Simulation summary

Task: estimate the vdW-DF3-opt2 result for ordered Rb2Te0.5Se0.5 in No. 123.
Answer: theoretical bandgap 1.64 eV

Q: What does r2SCAN give for BeCN2 in No. 119 (under biaxial strain of +3% in the (001) plane)?
A: The strain energy per atom is 9.012 meV/atom and the average of the two in-plane principal stresses (tension taken as positive) is 5.203 GPa.

Q: What does PBEsol give for Fr2PI3Br2 in No. 8?
A: The bulk modulus K is 9 GPa.

Task: estimate the HISS+SOC result for AuPd2RhMg4 in No. 166 (uniaxial strain ∥ [0001]: +2%, transverse dimensions constant).
Answer: theoretical bandgap 0.00 eV